Calculated properties

BiV3O9 (C2221) was studied in DFT-r2SCAN, where its magnetization M equals 0.00 μB per atom.

Within DFT-r2SCAN, xenotime yttrium orthophosphate is found to have a magnetization M of 0.00 μB per atom.

Within DFT-r2SCAN, Sr3LaSi8 (P-4m2) is found to have a magnetization M of 0.00 μB per atom.

Within DFT-r2SCAN, HfP2O7 (hafnium pyrophosphate) (P-1) is found to have a magnetization M of 0.00 μB per atom.

TiGeSi (Cmcm) was studied in DFT-r2SCAN, where its magnetization M equals 0.00 μB per atom.

CsZnScS3 (Cmcm) was studied in DFT-PBEsol, where its magnetization M equals 0.00 μB per atom.

Within DFT-r2SCAN, Sr2CeO4 (Pnma) is found to have a magnetization M of 0.00 μB per atom.

PtTe2 (platinum ditelluride) (P-3m1) was studied in optB86b-vdW, where its magnetization M equals 0.00 μB per atom.